- Ta₂O₅ (ditantalum pentoxide) [Pmmn, No. 59], +1.5% uniaxial strain along [010]: GGA-PBEsol energy difference ΔE with respect to the unstrained lattice 2.319 meV per atom, tension-positive uniaxial stress 3.637 GPa